Crystal; Symmetry; System; measured; Method; Remark; ΔE_f [eV/atom]
hafnium niobium telluride HfNb2Te6; C2/m; -; -; r2SCAN+D3(BJ); -; -0.7
Ba3OSi; I4/mcm; -; -; LDA; doubtful: it includes the strain energy of another functional's geometry; -1.3
Cl5Cs2HfI; I4mm; -; -; r2SCAN; -; -2.2
rubidium lithium mercury fluoride RbLiHgF6; P312; -; -; HSE06; doubtful: it includes the strain energy of another functional's geometry; -1.7
barium oxide BaO; P63/mmc; -; BaO (Fm-3m): formation enthalpy = -132.3 kcal/mol (298 K); PBEsol; -; -2.6
ordered Mg2PtIn0.5Al0.5; P-6m2; -; -; PBEsol; -; -0.6
zirconium niobium telluride ZrNb2Te6; C2/m; -; -; r2SCAN+rVV10; doubtful: it includes the strain energy of another functional's geometry; -0.7
K2PtBr4; P4/mmm; -; formation enthalpy = -920.5 kJ/mol (single crystal, 298 K); TPSS; doubtful: it includes the strain energy of another functional's geometry; -1.2
K2HgSnTe4; I-42m; -; -; MACE-MPA-0 (machine-learned potential); -; -0.6
lanthanum silicide La4Si3; I-43d; -; -; HSE06; -; -0.8
ordered Cs2SeTe1.5S0.5; P1; -; -; PBEsol; -; -0.8
CoPt2Al4; R-3m; -; -; PET-OMat-S (machine-learned potential); -; -0.9
MgY3Ir2 intermetallic; P4/mmm; -; -; PET-MAD-S 1.6 (machine-learned potential); -; -0.7
AgO4Ra2ReS2; I4/mmm; -; -; SCAN; doubtful: it includes the strain energy of another functional's geometry; -1.7
C2N2NbTi3; R3m; -; -; r2SCAN+rVV10; doubtful: it includes the strain energy of another functional's geometry; -1.4
Ti4Nb2Ni9; Cm; -; -; PBEsol; -; -0.3
barium copper gallium sulfide BaCu2GaS4; I-42m; -; -; r2SCAN; -; -1.0
GeMg2P4Pb; I-4; -; -; r2SCAN; -; -0.3
Ru5PtAg4Cu4; P-1; -; -; SevenNet-l3i5 (machine-learned potential); -; 0.2
ordered Hf0.5Ti0.5TaSe4; Cm; 2D sheet, number of layers: 1; -; HSE06+D3(BJ); doubtful: it includes the strain energy of another functional's geometry; -0.9
Ca2GeS4; Fddd; -; -; HSE06; -; -1.5
Zr6In4AlGa intermetallic; I4/mmm; -; -; PBEsol; -; -0.4
MgCdZnO3; P2/m; -; -; PBEsol+D3; doubtful: it includes the strain energy of another functional's geometry; -1.9
Li6S2Se; I4/mmm; -; -; LDA; doubtful: it includes the strain energy of another functional's geometry; -1.4